When VGa2 (P6/mmm) is calculated with PBEsol, the theoretical density is 7.462 g/cm3, the mean distance to the closest neighbouring atom is 2.537 Å, the unit-cell edge length a is 4.324 Å, the c lattice constant is 2.617 Å and the average distance from the Ga site to its 3 nearest neighbors is 2.496 Å.